| Crystal | Symmetry | Theory | ΔE$_{f}$ [eV atom⁻¹] | expt. |
|---|---|---|---|---|
| Mg$_{2}$Al$_{2}$SbN$_{5}$ | P2$_{1}$ | r2SCAN+rVV10 | -1.0 | - |
| lead tin oxide PbSn$_{2}$O$_{5}$ | C2/m | r²SCAN | -1.7 | - |
| KBOS | C2 | PBE | -1.6 | - |
| potassium copper scandium selenide KCuScSe$_{3}$ | Cmcm | r²SCAN | -1.3 | - |
| PbBiO2I | Cmcm | rev-vdW-DF2 | -1.2 | - |
| NiFe3S6 | Cm | r²SCAN | -0.4 | - |
| InCl3 | C2/m | PBE | -1.2 | formation enthalpy -128.4 kcal/mol (298 K) |
| Ge$_{2}$W$_{5}$As$_{2}$Te$_{10}$ | P-6m2 | r2SCAN+rVV10 | -0.1 | - |